Simulation summary

formula, system, functional, remark, exit angle of the reflected Xe (from the normal) [degrees], scattering angle of the reflected Xe (from its incident direction) [degrees]
rearranged form of amorphous SiO2 with F, "one impact of a neutral 25 eV Xe atom, incident along the normal, on a line that passes 0.56 Å from F 1.4 Å below the top and 0.92 Å from Si 2.3 Å below the top, slab at 0 K", r2SCAN molecular dynamics, "not checked against measurements; the slab is thin for this impact; one trajectory, not a mean; a learned potential made the glass", 15, 165